First-principles data

At the r2SCAN meta-GGA level, tetragonal Sr₂Ag₃Ga₄Al [P4̄m2, #115] shows a nearest neighbours (Ag–Ga) of 2.61 Å, a nearest neighbours (Ga–Al) of 2.65 Å and a nearest neighbours (Sr–Ag) of 3.37 Å.